Simulation summary

## RuCl(CO)3* + AlH3Cl* → RuHCl(CO)3* + AlH2Cl* step on the (110) surface of RuAl with mixed Al/Ru termination
rev-vdW-DF2 results
remark: further bonds break past the saddle
d(Al–H) at the transition state for the bond being cleaved: 1.89 angstrom
length of the forming Ru-H bond in the transition state: 2.22 angstrom
magnitude of the imaginary vibrational wavenumber at the saddle point, slab kept rigid: 638 1/cm
Q_ads^TS (Bader, net): -1.98 e
ΔE_ZPE‡ for the forward reaction: 0.01 eV